Calculated properties

Ti12Zn5LiO30 (Amm2, No. 38)
functional: r2SCAN
remark: the magnetic order is undecided
net moment: 0.02 μB/atom

Os3Ce2Si (R-3m, No. 166)
functional: r2SCAN
bulk modulus: 191 GPa

AlGaBeO4 (Pnma, No. 62)
functional: DD-RSH-CAM with spin-orbit coupling
calculated excess of the least direct gap over the band gap by DD-RSH-CAM: 0.00 eV

Na2O2 (P-62m, No. 189), start: r²SCAN
functional: GW (G₀W₀@r2SCAN)
calculated band gap: 6.05 eV

Th2CsAs2P (P-3m1, No. 164), elements: metals
functional: r2SCAN
energy of the cheapest swap of two unlike atoms: 4.53 eV

Co4Ge (P213, No. 198)
functional: r2SCAN
density: 8.87 g/cm³
energy above competing phases: 109 meV/atom
cohesive energy: 4.49 eV/atom
states at Fermi level: 0.80 per eV per atom

Ca2CuO2I2 (P4/mcc)
functional: r2SCAN+U+rVV10
largest atomic moment: 0.59 μB
magnetisation: 0.00 T
lead of parallel spins over the best other order: -172 meV per magnetic atom

MoFeMg2N4 (Pc, No. 7)
functional: r2SCAN
energy of formation: -0.69 eV/atom

ScO2H (R3m, No. 160), no spin
functional: r2SCAN+rVV10
density: 3.11 g/cm³
cohesive energy: 5.88 eV/atom
experiment: ScO2H (orthorhombic, Cmcm): density 3020 kg/m³

V4Mg2KSi8O24 (C2/m, No. 12), neutral K-site vacancy, K-rich
functional: r2SCAN
defect formation energy: 1.42 eV

Al2Hg2Pd2Ni (Cmmm, No. 65)
functional: r2SCAN
net moment: 0.00 μB/atom

CaY7Mn7ThO24 (P1)
functional: r2SCANh
energy of formation: -3.10 eV/atom